DFT results

With r2SCAN+SOC, we obtain for Ru₃Ga₂Al (Cmmm, No. 65) (remark: doubtful: it includes the strain energy of another functional's geometry) a ΔHf of -0.5 eV atom⁻¹.
Calculations on CrFe₂Pd₈ (C2/m, No. 12) with r²SCAN (remark: not the ground state) yield a ΔHf of -0.1 eV atom⁻¹.
With HSE, we obtain for La2GaTe (Cmcm) (remark: doubtful: it includes the strain energy of another functional's geometry) a ΔHf of -1.3 eV atom⁻¹.
With HSE, we obtain for Co₅Cu (P-6m2, No. 187) (remark: doubtful: it includes the strain energy of another functional's geometry) a ΔHf of 0.0 eV atom⁻¹.